Simulation summary

| Crystal | Case | Functional | Remark | Bi character of the CBM [%] | Conduction band edge spin splitting (minority minus majority) [eV] |
|---|---|---|---|---|---|
| Bi-doped 4H-SiC (P6₃mc, 0.781% of Si sites substituted, 3.8×10²⁰ cm⁻³) | periodic supercell, dopant charge state q = 0, k site next to 4 C, undoped r2SCAN cell parameters, site point group 3m, SOC not included | LAK on r2SCAN geometries | not checked against measurements; another form is close in energy, and other methods may prefer it | 1.8 | 0.004 |